{"compound": "CaCd2As2", "space_group": "P-3m1", "method": "GW (G0W0@PBE)", "calculated minimum vertical band gap [eV]": 0.813}